Calculated properties

the reaction RuCp2(g) + CH3OH(g) → Ru(s) + 2 CpH(g) + HCHO(g)
functional: rev-vdW-DF2
remark: this method missed its lab check, putting depositions too far uphill
ΔE_el for the reaction: 1.19 eV
ΔG_rxn (200 °C, each gas at 1 bar): 0.16 eV
ΔG_rxn (300 °C, each gas at 1 bar): -0.03 eV
ΔG_rxn (400 °C, each gas at 1 bar): -0.21 eV

the reaction 2 MoOCl3(g) + 2 SiH4(g) → Mo(s) + MoO2Cl2(g) + 2 SiCl2(g) + 4 H2(g)
functional: rev-vdW-DF2
remark: this method missed its lab check, putting depositions too far uphill
ΔE_el for the reaction: -0.06 eV
ΔG_rxn (200 °C, each gas at 1 bar): -1.77 eV
ΔG_rxn (300 °C, each gas at 1 bar): -2.09 eV
ΔG_rxn (400 °C, each gas at 1 bar): -2.41 eV